Within LDA, ordered Rb0.5K0.5AuSe0.75S0.25 (Imm2) (remark: doubtful: it includes the strain energy of another functional's geometry) is found to have a ΔE_mix vs. Amm2 RbKAu2S2 and Amm2 RbKAu2Se2 of 2.885 meV per atom.